DFT results

cubic perovskite NbCaO3
functional: MACE-MPA-0 (machine-learned potential)
G_VRH: 65.92 GPa
polycrystalline Young's modulus (Hill): 177.4 GPa
C11: 376.2 GPa
C12: 99.12 GPa
C44: 38.05 GPa
νH: 0.346